Computed values

HfNi₂Sn₂Zr(112̄0) surface [R3m, rhombohedral], slab thickness = 4.2 Å by DFT-PBE => ionisation energy 3.87 eV
SiGe [R-3m], (0001) surface, 19.2 Å film, hydrogen-capped by DFT-PBEsol => ionisation energy 4.48 eV